DFT results

Crystal & Space group & Case & Functional & Remark & Result \\
\hline
L12 Pd₃Sn & - & ε_[111] = -0.5%, uniaxial & PBE & without LO-TO splitting & top zone-centre optical mode 188 cm-1 \\
AlAs₄Ga₃ & P-4m2 & (001) biaxial strain, ε = +2% & PET-OMat-S (machine-learned potential) & - & cell volume per atom 24 Å^3/atom \\